Ba3InSn8 in P3m1 / r²SCAN / formation energy -0.40 eV per atom
UFr2O2S2 in C2/m / r²SCAN+rVV10 / mean Bader charge (Fr) 0.85 e / mean Bader charge (U) 2.66 e / mean Bader charge (O) -1.04 e / mean Bader charge (S) -1.15 e
Ga3Mg3Sc2 in Pm / r²SCAN / unscreened plasma energy of free electrons 4.01 eV / least unscreened plasma energy over polarisations 3.38 eV / lowest plasmon 13.50 eV / plasmonic quality −ε1/ε2 at 633 nm 0.04 / sunlight absorbed by an opaque piece 39 % / daylight through a 10 nm film 19 %
Pu3BaRb2O12 in R-3m / r²SCAN shifted to the HSE06 gap / refractive index at 589 nm (across c) 2.24 / refractive index at 589 nm (along c) 2.09
AlPt9La2 in Cmmm / r²SCAN / plasma frequency 3.47 eV / rms Fermi velocity 4.22 ×10⁵ m/s / resistivity times mean free path 18.3 ×10⁻¹⁶ Ω m² / lowest plasma frequency 3.30 eV / highest plasma frequency 3.67 eV / resistivity times mean free path along best axis 16.8 ×10⁻¹⁶ Ω m²
BaAgN in C2/m / r²SCAN+rVV10 / mean Bader basin volume (Ag) 26.9 Å³ / mean Bader basin volume (Ba) 27.4 Å³ / mean Bader basin volume (N) 15.6 Å³
Pd2Bi2O7 in Fd-3m / r²SCAN / mean Bader basin volume (Bi) 16.6 Å³ / mean Bader basin volume (Pd) 11.5 Å³ / mean Bader basin volume (O) 12.0 Å³
Sc4As2TeSe in P2/m / r²SCAN / interband ε2 (0.5 eV) 6.5 / interband ε2 (0.75 eV) 2.5 / interband ε2 (1 eV) 6.8 / interband ε2 (1.25 eV) 5.8 / interband ε2 (1.5 eV) 5.5 / interband ε2 (2 eV) 6.5